At the PBE level, InAlAsP (Pmm2) shows a heat of formation of -0.38 eV atom⁻¹.
According to r²SCAN, monoclinic PbGe$_3$S$_4$ (No. 8) (remark: doubtful: it includes the strain energy of another functional's geometry) has a heat of formation of -0.33 eV atom⁻¹.
According to r²SCAN, rhombohedral Li$_2$Pd$_3$SN$_8$ (No. 166) (remark: doubtful: it includes the strain energy of another functional's geometry) has a heat of formation of 0.82 eV atom⁻¹.
At the r²SCAN level, C15 TaV$_2$ shows a heat of formation of -0.12 eV atom⁻¹.
At the r²SCAN level, orthorhombic Au$_6$SnSb (No. 25) (remark: doubtful: it includes the strain energy of another functional's geometry) shows a heat of formation of 0.04 eV atom⁻¹.
According to PBE+U, orthorhombic LiPCrO$_4$ (No. 62) has a heat of formation of -2.57 eV atom⁻¹.
At the PET-OMAD-S (machine-learned potential) level, tetragonal Zr$_3$Si$_5$C$_8$ (No. 81) shows a heat of formation of -0.02 eV atom⁻¹.
At the PBE level, trigonal Sn$_4$Si$_4$C$_5$Ge$_3$ (No. 156) (remark: doubtful: it includes the strain energy of another functional's geometry) shows a heat of formation of 0.38 eV atom⁻¹.